First-principles data

rVV10 run on WTaS4 (P-3m1) finished: Hill shear modulus = 31.08 GPa, Young's modulus (Voigt–Reuss–Hill average) = 79.04 GPa, elastic stiffness c11 = 202.3 GPa, elastic stiffness c12 = 61.52 GPa, elastic stiffness c13 = 10.47 GPa, elastic stiffness c33 = 59.48 GPa
DFT (PBE) run on VSSe, ultrathin sheet finished: lattice parameter along the a axis = 3.256 Å, cell length b = 5.663 Å, average nearest-neighbor distance ⟨dNN⟩ = 2.385 Å, thickness t measured between outermost atomic centres = 3.183 Å, shortest V–neighbor distance in the first coordination shell = 2.329 Å, longest V–neighbour distance in the first coordination sphere = 2.526 Å
hybrid DFT (HSE06) run on copper(II) fluoride, ultrathin sheet finished: IP = 9.8 eV
DFT (PBEsol) run on Cs2GeSnCl6 (P4/mmm, #123) finished: V/N = 31 Å³/atom
DFT (PBEsol) run on Sn3N4 (I-43d) finished: K0 = 77 GPa [observed: Sn3N4 (γ, spinel, Fd-3m): bulk modulus 149 GPa (equation of state)]
HSE06@PBE run on InAl4BN6 (P3m1) finished: calculated smallest valence-to-conduction band gap at the same k-point = 2.284 eV
optB88-vdW run on RuO2 (P42/mnm), +1% uniaxial strain along [001] (remark: without LO-TO splitting) finished: ω_max(Γ) = 699 cm^-1 [observed: unstrained RuO2 (rutile, P42/mnm): highest zone-centre phonon 716 cm⁻¹ (single crystal, B2g, highest of Raman-active modes only, Raman scattering)]
PET-MAD-S 1.6 (machine-learned potential) run on In5P2As3 (Imm2, #44), -1% (010) biaxial strain finished: energy relative to the unstrained structure = 1.926 meV atom⁻¹, average in-plane stress (σxx + σyy)/2 (tensile > 0) = -1.133 GPa